Calculated properties

When orthorhombic NbOF₃ (P2₁2₁2₁) is calculated with r2SCAN, the electronic permittivity is 3.09, the ionic permittivity is 7.63, the refractive index is 1.76, the birefringence is 0.175, the reflectance below the gap is 0.075 and the electronic polarisability is 6.52 Å³ per formula unit.
We ran HSE06 on triclinic AlW₃O₈ (P1̄) and found that its electronic permittivity is 7.83, its refractive index is 2.80, its birefringence is 0.327, its reflectance below the gap is 0.224 and its electronic polarisability is 21.3 Å³ per formula unit.
We ran HSE06 on IrTe6Br3 (R-3c) and found that its electronic permittivity is 9.17, its refractive index is 3.03, its birefringence is 0.732, its reflectance below the gap is 0.254 and its electronic polarisability is 54.1 Å³ per formula unit.
When CaLaAsTe (R3m) is calculated with r2SCAN and r2SCAN+rVV10, the electronic permittivity is 8.61, the ionic permittivity is 8.81, the refractive index is 2.93, the birefringence is 0.125, the reflectance below the gap is 0.242 and the electronic polarisability is 21.1 Å³ per formula unit.